formula & space group & system & method & remark & result \\
\hline
(1 0 2)-oriented monoclinic lanthanum monosilicate surface & - & outermost layer 2 O, subsurface O, from the bulk band edges & DFT (r2SCAN) & - & ionization energy 6.28 eV \\
(0 1 0)-oriented As$_3$In$_4$P surface & Pmm2 & outermost layer InAs, subsurface InAs and InAs, from the bulk band edges & r2SCAN+rVV10 & - & ionization energy 5.10 eV \\
Ca2RuO4 & Pbca & neutral Ca vacancy, Ca-rich & DFT (r2SCAN) & - & unrelaxed formation energy 7.23 eV \\
BaTi8O16 & P-1 & - & r2SCAN+U & - & formation energy -3.32 eV per atom \\
RbAgSe4 & P212121 & Se vacancy, site 4a at 0.13 0.68 0.62 & r2SCAN+rVV10 with HSE06 band edges & further charges may be stable & zero phonon line (hole capture at charge -1) 1.48 eV; relaxation energy (hole capture at charge -1) 0.81 eV; mean phonon energy (hole capture at charge -1) 9 meV; lower bound on the Huang Rhys factor (hole capture at charge -1) 94.6; classical barrier to nonradiative capture (hole capture at charge -1) 0.14 eV; emission peak if radiative (hole capture at charge -1) 0.67 eV \\
O$_8$SiZr$_3$ & I$\bar{4}$2m & neutral V$_\text{O}$, Wyckoff 8i, x = 0.2, y = 0.2, z = 0.42, oxygen-rich growth & DFT (r2SCAN) & - & unrelaxed formation energy 6.52 eV; change of net moment 0.0 μB \\
BaWO4 & P21/c & interstitial W & r2SCAN with HSE06 band edges & - & unpaired electrons (charge +6) 0.00; unpaired electrons (charge +5) 1; unpaired electrons (charge +4) 0.00; unpaired electrons (charge +3) 1; unpaired electrons (charge +1) 1; unpaired electrons (charge 0) 2 \\
beta-gallia & - & F$_\text{O}$–V$_\text{Ga}$ center & hybrid DFT (HSE06) & shallow levels aren't counted & highest stable charge 1 e; lowest stable charge -2 e \\